| formula | space group | case | theory | result |
|---|---|---|---|---|
| (001)-oriented orthorhombic BaAg2HfSe4 surface | I222 | film 8.5 angstroms in thickness | PET-OMat-S (machine-learned potential) | surface energy γ 0.14 J/m^2 |
| tetragonal RhCu | I41/amd | - | r2SCAN | unit-cell parameter a 3.703 Å; unit cell dimension c 7.427 Å; crystallographic density D_x 10.85 g/cm^3; mean NN distance 2.619 Å; minimum interatomic distance 2.619 Å |
| Ca4Se3 | R-3m | (10-11) surface, 3.5 Å film | r2SCAN | surface energy γ 0.70 J/m^2 |
| (001)-oriented α-thorium tetrachloride surface | - | film 12.8 angstroms in thickness | HSE06 | surface energy γ 0.17 J/m^2 |